First-principles data

r2SCAN meta-GGA gives Mn substituting for Mo at the coincidence interface of tetragonal MoSi2(110) with Ti-terminated TiN(111) (most stable site, one solute atom per 0.71 nm², matched at 4:9 surface cells, rotated by 0.1°, TiN strained by 0.9% and 0.6%) (remark: an idealized interface, with no sites tried inside the TiN) a r_min(Mn–Si) measured from the solute of 2.42 Å, a r_min(Mn–Ti) measured from the solute of 2.51 Å, a r_min(Mn–Mo) measured from the solute of 3.09 Å, a Bader partial charge of the Mn impurity atom of 0.00 e, a magnetic moment of the Mn solute (Hirshfeld) of 1.99 μ_B and a site volume of the Mn solute from Voronoi tessellation of 13.2 Å³.
r2SCAN meta-GGA predicts that Mn substituting for Ti at the coincidence interface of C54 TiSi2(001) with bcc Ta(110) (most stable site, one solute atom per 1.18 nm², matched at 6:15 surface cells, rotated by 10.7°, Ta strained by 1.6% and 0.2%, with a the shortest axis and c the longest) (remark: an idealized interface, with no sites tried inside the Ta) has a r_min(Mn–Si) measured from the solute of 2.39 Å, a r_min(Mn–Ta) measured from the solute of 2.77 Å, a r_min(Mn–Ti) measured from the solute of 3.03 Å, a Bader partial charge of the Mn impurity atom of 0.17 e, a magnetic moment of the Mn solute (Hirshfeld) of 2.41 μ_B and a site volume of the Mn solute from Voronoi tessellation of 13.9 Å³.